Simulation summary

RPBE gives a substitutional O impurity at the N site in cubic GaN (1 of 16 replaced) (remark: doubtful) an energy of substitution of -1.34 eV.